lead monoxide (Pmn2₁) (+1.6% biaxial strain in the (010) plane, other dimensions held) was studied in PBE0@PBE (remark: doubtful: the step to a band edge, which was taken from another method's bands, may not hold here), where its computed band gap equals 3.32 eV. When unstrained PbO (phase not stated) is measured, the band gap is 2.0 eV (indirect).
A 2D sheet of Ni₂MnCl₆ was studied in PET-OMat-S (machine-learned potential), where its formation energy equals -0.96 eV per atom.
Cd4ZnSe5 (I-4m2) (-0.8% uniaxial strain along [001]) was studied in r²SCAN, where its lattice constant a equals 4.271 Å, its lattice constant c equals 30.20 Å, its density equals 5.485 g/cm³, its mean distance to the nearest neighbour equals 2.601 Å, its shortest distance from Zn to its first shell of neighbours equals 2.493 Å and its longest distance from Zn to its first shell of neighbours equals 2.493 Å.
Al₂GaInN₄ (I-4) (+1.2% uniaxial strain along [100]) was studied in r2SCAN+D3(BJ)-ATM, where its computed smallest direct gap equals 2.550 eV.